Compound; Symmetry; Functional; Computed onset–gap separation (E_onset − E_gap) [eV]; Direct optical absorption onset E_onset at 10 μm⁻¹ [eV]; α at 589 nm (direct transitions only) [per μm]; Theoretical maximum power conversion efficiency of a 0.5 μm thick solar cell from direct absorption [%]
orthorhombic copper cadmium germanium selenide; -; r2SCAN shifted to the HSE06 gap; 0.06; 2.06; 12; 29.1
La3NSe3; C2/m; r2SCAN+rVV10 shifted to the HSE06 gap; 0.28; 3.35; 0.00; 11.2
Na2LiNpCl8; P2/m; r2SCAN+rVV10 shifted to the HSE06 gap; 0.08; 1.57; 6.2; 30.0
trigonal LiBa2CoH6; P-3m1; r2SCAN shifted to the HSE06 gap; 0.25; 2.46; 3.8; 21.7
double perovskite Sr2CuIrO6; -; r2SCAN shifted to the HSE06 gap; 0.13; 2.06; 19; 24.4
orthorhombic Pd2Se3; Pmmn; r2SCAN+rVV10 shifted to the HSE06 gap; 0.74; 1.91; 21; 14.5
orthorhombic Cs2Mg3GeAs4; C222; r2SCAN+rVV10 shifted to the HSE06 gap; 0.16; 2.09; 10; 28.1
tetragonal Rb4VSe4; P42/nmc; r2SCAN+rVV10 shifted to the HSE06 gap; 0.06; 3.09; 0.66; 12.7
RaSeCl; Immm; r2SCAN+rVV10 shifted to the HSE06 gap; 2.24; 4.60; 0.00; 0.8
monoclinic LaAgMgTe3; P21/m; r2SCAN+rVV10 shifted to the HSE06 gap; 0.19; 2.37; 4.1; 22.5
orthorhombic SrMg2TcN4; Pmn21; r2SCAN shifted to the HSE06 gap; 0.02; 1.51; 14; 30.9
ZnBeTe2; Pmn21; r2SCAN+rVV10 shifted to the HSE06 gap; 0.60; 3.79; 0.00; 2.6
KGdMnTe3; Cmcm; r2SCAN+rVV10 shifted to the HSE06 gap; 0.25; 2.58; 0.00; 12.9
Cs2SiAs2; Ibam; r2SCAN+rVV10 shifted to the HSE06 gap; 0.49; 2.62; 0.00; 12.4
rhombohedral CdInSbTe; R3m; r2SCAN+rVV10 shifted to the HSE06 gap; 0.08; 2.00; 11; 24.6
tetragonal AgCuIn2S4; I-42m; r2SCAN shifted to the HSE06 gap; 0.02; 2.52; 7.5; 31.7
Ra2Sr2Sb2O; I4/mmm; r2SCAN+rVV10 shifted to the HSE06 gap; 0.03; 2.49; 6.2; 31.1
monoclinic Na3Sr2NbSe6; C2/m; r2SCAN+rVV10 shifted to the HSE06 gap; 0.17; 1.79; 35; 26.2
Fr2NpO3; Cmc21; r2SCAN+rVV10 shifted to the HSE06 gap; 0.01; 2.70; 0.00; 11.1
triclinic Hg2NpO4; P-1; r2SCAN+rVV10 shifted to the HSE06 gap; 0.04; 2.43; 0.79; 20.1
triclinic K4MnO4; P-1; r2SCAN+U shifted to the HSE06 gap; 0.10; 3.76; 0.00; 9.4
CeNp3O8; Cmmm; r2SCAN shifted to the HSE06 gap; 0.07; 2.14; 4.6; 20.7
tetragonal Ce4ThN5H4; I-4; r2SCAN shifted to the HSE06 gap; 0.14; 0.52; 4.2; 3.9
tetragonal RbPaSe2S; P4/mmm; r2SCAN+rVV10 shifted to the HSE06 gap; 0.06; 1.76; 30; 28.6